Calculated properties

Crystal & Case & Theory & Remark & Adiabatic ionisation potential (AIP) [eV] \\
\hline
gaseous Ni(OH)(iPr-amd) & name: (N,N'-diisopropylacetamidinato)(hydroxo)nickel & ωB97M-V//ωB97X-D3(BJ) & not checked against measurements; a ground state's spin is unsure & 7.30 \\
gaseous CoCp(CO)(OH2) & name: aqua(carbonyl)(cyclopentadienyl)cobalt & ωB97M-V//ωB97X-D3(BJ) & not checked against measurements; a ground state's spin is unsure & 6.14 \\